First-principles data

At the r2SCAN with HSE06 band edges level, a Bi/3C-SiC(001) stack (remark: this method failed its lab check) shows an electron Schottky barrier of 0.60 eV and a hole Schottky barrier of 1.62 eV.
According to r2SCAN+rVV10, Pm-3m FeNi3(111) on R-3m Sb2Te3(0001) (remark: this method failed a lab check: work of separation) has a work of separation W_sep of 1.47 J/m^2.
According to r2SCAN+rVV10, the interface between Zn(0001) and MgGa2O4(001) has an interlayer distance at the interface of 2.66 Å.
According to r2SCAN with HSE06 band edges, a PdSi/In2AsP(110) stack (remark: this method failed a lab check: a barrier's change between two contacts on one III–V crystal; this method failed a lab check: a barrier's change between two nitrides or other such compounds on Si or Ge) has an electron Schottky barrier of 0.00 eV and a hole Schottky barrier of 0.75 eV.
At the r2SCAN+rVV10 level, CaCd2Sb2(0001) on top of InSe(0001) [P63/mmc] shows a work of separation W_sep of 0.32 J/m^2, a closest atomic contact across the interface of 3.19 Å and an interface dipole Δ of -0.05 eV.
At the DFT (r2SCAN) level, ZrSi on Si(001) shows a γ_int of 1.62 J/m^2.
At the DFT (r2SCAN) level, YGa6 on N-terminated diamond(001) shows a γ_int of 2.07 J/m^2.
At the r2SCAN+rVV10 level, Hf(10-10) on top of Nb3Si(120) shows a work of separation W_sep of 4.41 J/m^2, a closest atomic contact across the interface of 2.64 Å and a work function of Hf minus that of Nb3Si of -0.29 eV.